Computed values

formula	space group	theory	result
TaVMoO$_6$	P$\bar{3}$1c	r2SCAN+U	ω$_p$ 0.25 eV; rms Fermi velocity ⟨v_F²⟩^(1/2) 1.15 ×10⁵ m/s; smallest principal plasma frequency 0.24 eV; maximum Drude plasma frequency 0.27 eV; figure of merit ρλ along the optimal transport axis 961 ×10⁻¹⁶ Ω m²; spin polarisation of the current 100 %
Sr4Ta2O9	P63/m	r2SCAN meta-GGA	average QTAIM atomic volume of Sr 17.6 Å3; average QTAIM atomic volume of Ta 9.4 Å3; average QTAIM atomic volume of O 16.3 Å3
KPaSe2S	P4/mmm	r2SCAN+rVV10	electron density-of-states effective mass 6.8 m_e; effective density of states for electrons at T = 300 K 4.5e+20 cm⁻³; energy separation to the next conduction band 0.00 eV; effective mass of holes 0.48 m_e; hole DOS mass m$_{dh}$ 1.2 m_e; N$_V$ (300 K) 3.2e+19 cm⁻³
LaSc$_2$Co	P4/mmm	r2SCAN meta-GGA	interband part of Im ε(ω) at a photon energy of 3 eV 11; interband part of Im ε(ω) at a photon energy of 5 eV 5.8
BaPd$_2$Zn$_3$	Cmcm	r2SCAN meta-GGA	Re ε$_r$ at 633 nm wavelength -7.7; imaginary relative permittivity (2nk) at 633 nm 16
Ta$_6$NbW$_2$	C2/m	r2SCAN meta-GGA	average partial charge on tantalum by Bader partitioning 0.21 e; average partial charge on niobium by Bader partitioning 0.47 e; average partial charge on tungsten by Bader partitioning -0.88 e
VCrRuGa	F$\bar{4}$3m	r2SCAN meta-GGA	site-projected magnetic moment of V -1.09 μB; site-projected magnetic moment of Cr 2.66 μB; site-projected magnetic moment of Ru 0.31 μB
YNiIO$_6$	P312	r2SCAN meta-GGA	hole eff. mass (ab plane) 5.5 m_e; hole eff. mass (c direction) 44 m_e